DFT results

compound	system	theory	remark	quadrupole coupling C_Q of ¹¹⁵In [MHz]	field-gradient asymmetry η
amorphous phase of InGaZnO4 (270 K/ps quench)	In atom (with a share of the trapped electrons; neighbours O at 2.16, 2.19 and 2.19 Å; nearest metal In at 2.85 Å; 2.6 Å from the defect) at interstitial H (charge -1; as a hydroxyl; nearest metals Ga at 2.2 Å, In at 2.6 Å, In at 2.6 Å, Zn at 2.9 Å and In at 3.4 Å)	HSE06 on r2SCAN geometries	such values missed their lab check, which had only other elements; a learned potential made the glass; it may ionize in a larger cell; metals trap two of the electrons, and in HSE06 such forms are almost never as stable as charge +1	272	0.57